DFT results

Task: estimate the r²SCAN result for CaB4 (No. 62).
Answer: ΔE_f -0.39 eV per atom

Q: What does r²SCAN+U give for GdNi14O16 (No. 123)?
A: The ΔE_f is -1.35 eV per atom.

Q: What does r²SCANh give for AlBO3 (P21/c)?
A: The ΔE_f is -2.95 eV per atom.

Q: What does r²SCAN give for La4Nb4W5O27 (Cmmm)?
A: The ΔE_f is -2.84 eV per atom.

Q: What does rev-vdW-DF2 give for Na2N (No. 42)?
A: The ΔE_f is -0.04 eV per atom.

Q: What does rev-vdW-DF2 give for Rh2Zn (No. 166)?
A: The ΔE_f is -0.12 eV per atom.

Task: estimate the r²SCAN result for Sr20La7O26 (Fm-3m).
Answer: ΔE_f -2.89 eV per atom

Q: What does r²SCAN give for Zr2TaNb6Pb (No. 123)?
A: The ΔE_f is -0.02 eV per atom.

Q: What does r²SCAN give for Rb10Cu2Cd3Sn3Sb2 (Cmcm)?
A: The ΔE_f is -0.32 eV per atom.

Q: What does r²SCAN give for Ta2WRe (No. 65)?
A: The ΔE_f is -0.18 eV per atom.

Q: What does r²SCAN+U give for CrTaO4 (No. 13)?
A: The ΔE_f is -2.88 eV per atom.

Task: estimate the r²SCAN+rVV10 result for KMgHF2 (No. 164).
Answer: ΔE_f -2.53 eV per atom